Calculated properties

formula, case, method, remark, initial-state ΔBE(O 1s) vs. the O mean in the defect-free film [eV], change in the atom's initial-state O 1s binding energy on introducing the defect [eV]
amorphous InGaZnO4, "O atom (bonded to 3 Ga; 2.68 Å from the defect) at an O vacancy holding one H (charge -1; as H on metal; the missing O was bonded to 1 In, 2 Ga and 1 Zn; nearest metals Zn at 1.8 Å, Ga at 2.2 Å, Ga at 2.4 Å, In at 2.5 Å and Ga at 2.9 Å)", r²SCAN, "not checked against measurements; a learned potential made the glass; it may ionize in a larger cell; metals trap two of the electrons, and in HSE06 such forms are almost never as stable as charge +1; includes a lasting rearrangement of the glass; without the cell's charged background, about 0.2 eV higher per unit of positive charge; with the core hole its sign may differ", -0.15, -0.08